Formula	Symmetry	System	Theory	Remark	Result
CsPbTlBr6 (cesium lead thallium bromide)	P312, trigonal	(11-20) surface, film 11.3 angstroms in thickness	r2SCAN	-	surface energy γ 0.1 J m-2
ordered Ba0.75Ca0.25Te	P2/c, monoclinic	-	SCAN	doubtful: it includes the strain energy of another functional's geometry	ΔHf -2.0 eV atom⁻¹
Zn-Ga-Al compound ZnGa3Al12	P4/mmm, tetragonal	neutral point defect V(Ga) (site 2 of 2), vs. pure elements, 32 atoms/cell	r2SCAN	doubtful	defect formation enthalpy ΔHf 0.4 eV
Cu-Ga compound CuGa5	I4/mcm, tetragonal	neutral point defect V(Ga) (10-fold site), supercell of 24 atoms	r2SCAN	-	mean outward NN displacement Δr around the defect -0.115 Å; maximum host-atom displacement 0.157 Å
La-Zn-Bi compound La4Zn3Bi8	Fmm2, orthorhombic	neutral point defect La(i), vs. pure elements, 30 atoms/cell	rev-vdW-DF2	doubtful: it includes the strain energy of another functional's geometry	defect formation enthalpy ΔHf 1.8 eV
YTi2Ga2	I4/mmm	-	PBEsol	-	wavenumber of the lowest-lying optical phonon at the Brillouin zone centre (negative if imaginary) 131.8 cm⁻¹
Be2H3BO5	P1	sheet, 1 layer	rVV10	-	energy of cleavage 2.0 J m-2
Y2Fe3Al	P63/mmc	-	LDA	-	theoretical E_gap 0.0 eV
Hf2PdSi2 (hafnium palladium silicide)	C2/m, monoclinic	(010) surface, film 7.8 angstroms in thickness	r2SCAN	-	work function Φ 4.4 eV
L12 TiIr3	Pm-3m	-	vdW-DF	-	density of states within about 0.4 eV of the Fermi energy 0.742 states/eV per atom
Pd-In compound PdIn4	P4/nbm, tetragonal	(101) surface, film 8.5 angstroms in thickness	r2SCAN	-	work function Φ 4.2 eV
ordered Ba0.5Ca0.5SnO3	Pmn21, orthorhombic	neutral point defect V(Sn), vs. pure elements, 40 atoms/cell	PBEsol	-	defect formation enthalpy ΔHf 10.7 eV